{"compound": "Ca_Al substitutional defect at the 180° DW on (10-10) in wz-AlN", "system": "IDB* (zigzag) domain wall, total defect charge q = -1, one per 185 Å² of wall area", "method": "r2SCAN+rVV10", "shortest calcium bond at the most stable domain-wall position [Å]": 2.17, "Q_B(Ca), lowest-energy site at the wall [e]": 1.41, "shortest bond length of Ca in the energetically favored domain [Å]": 2.19, "Q_B(Ca), lower-energy domain [e]": 1.41}
{"compound": "Ca replacing a host Li atom at the 180° domain wall lying in the (11-20) plane of ferroelectric LiNbO3 (R3c)", "system": "Y wall, defect charge +1 e, site (0.25, 0.25, 0.25) of the paraelectric rhombohedral parent cell, A_wall = 82 Å² per defect", "method": "r2SCAN+rVV10", "shortest calcium bond at the most stable domain-wall position [Å]": 2.18, "Q_B(Ca), lowest-energy site at the wall [e]": 1.56, "shortest bond length of Ca in the energetically favored domain [Å]": 2.18, "Q_B(Ca), lower-energy domain [e]": 1.56}
{"compound": "Ca_Ga substitutional defect at the 180° DW on (10-10) in wz-GaN", "system": "IDB* (zigzag) domain wall, total defect charge q = -1, one per 99 Å² of wall area", "method": "r2SCAN+rVV10", "shortest calcium bond at the most stable domain-wall position [Å]": 2.19, "Q_B(Ca), lowest-energy site at the wall [e]": 1.44, "shortest bond length of Ca in the energetically favored domain [Å]": 2.21, "Q_B(Ca), lower-energy domain [e]": 1.43}
{"compound": "Ca substituting for Hf at the 180° domain wall on (010) in ferroelectric orthorhombic (Pca2_1) Hf0.5Zr0.5O2", "system": "Pbca-like DW, reversed tetragonal mode, in-register polar layers, c-layered cations, q = -2, defect at nonpolar parent position (0, 0, 0), A_DW = 53 Å² per defect", "method": "r2SCAN+rVV10", "shortest calcium bond at the most stable domain-wall position [Å]": 2.20, "Q_B(Ca), lowest-energy site at the wall [e]": 1.58, "shortest bond length of Ca in the energetically favored domain [Å]": 2.20, "Q_B(Ca), lower-energy domain [e]": 1.58}